Simulation summary

crystal, space group, case, theory, remark, ¹²⁵Te principal hyperfine coupling of smallest magnitude [MHz], second-largest-magnitude principal hyperfine constant of ¹²⁵Te [MHz], ¹²⁵Te hyperfine tensor eigenvalue largest in magnitude [MHz]
diamond cubic Si, Fd-3m, "C on Si's site next to Te on Si's site, charge +1, spin 1/2, about C3v symmetry, nucleus: Te with 3 Si at 2.58 Å, part of the defect, 2.97 Å from the atom with the most spin", HSE06, "sensitive to the k-mesh; rough, as it's sensitive to the k-mesh; the isotropic part lacks core polarization; in a test radical the isotropic part was over 25% off the all-electron value", -1414, -1414, -1557